{"compound": "C14H12F2N4O4", "space_group": "Cc", "method": "r2SCAN+rVV10", "volume per atom [Å³/atom]": 10}